Within PET-OMat-S (machine-learned potential), Fe2Ni3Pt3 (space group P4mm) (-2% equibiaxial strain in (001)) is found to have a strain energy per atom of 7.638 meV/atom and an average in-plane stress (tensile positive) of -4.440 GPa.